Computed values

Task: estimate the LDA result for HfSe2Br2 in C2/m.
Answer: conduction-band effective mass 0.50 m₀

Task: estimate the LDA result for AlInO3 in P63/mmc, hexagonal.
Answer: calculated band gap 1.39 eV

Q: What does TM give for KVOBr3Cl in P1, triclinic (remark: doubtful: it includes the strain energy of another functional's geometry)?
A: The formation energy per atom is -1.56 eV atom⁻¹.

Q: What does r2SCAN give for In2AlBAs4 in Amm2, orthorhombic (remark: doubtful: the result may have an error that comes from the set-up or the analysis)?
A: The mean first-shell distance at the As site is 2.353 Å.